DFT results

WVSi2 [Pmc21] by SevenNet-0 (machine-learned potential) → min. optical phonon freq. at Γ (imag. as negative) 85.83 cm⁻¹
VFe2Co [P4/mmm], [100] axis strained uniaxially by -1.5% by MACE-MPA-0 (machine-learned potential) → E_strained − E_unstrained 1.014 meV per atom, tension-positive uniaxial stress -1.823 GPa
Ta3NbSe10 [P4mm] by MACE-MPA-0 (machine-learned potential) → min. optical phonon freq. at Γ (imag. as negative) -62.49 cm⁻¹
SbGaS2Te [Imm2] by WC (remark: doubtful: it includes the strain energy of another functional's geometry) → heat of formation -0.16 eV per atom